Calculated properties

Formula	Space group	System	Method	Result
VHfO<sub>4</sub>	Cmmm	-	r2SCAN	largest atomic spin magnetic moment 1.019 μ_B
NiCo<sub>4</sub>Fe<sub>5</sub>	R-3m	+1.5% biaxial strain in the (0001) plane	PBEsol	largest atomic spin magnetic moment 2.716 μ_B; mean in-plane normal stress in the tension-positive convention 6.425 GPa
ReMoTe<sub>4</sub>	P-6m2	-	rVV10	largest atomic spin magnetic moment 0.400 μ_B
Ti3VO8	Cm	+2% biaxial strain in the (001) plane	PBEsol	largest atomic spin magnetic moment 0.657 μ_B; strain energy E<sub>s</sub> 9.863 meV atom⁻¹; mean in-plane normal stress in the tension-positive convention 6.479 GPa